Simulation summary

crystal, symmetry, functional, calculated lowest direct bandgap [eV]
trigonal IrThCl, P-3m1, r²SCAN+rVV10, 1.08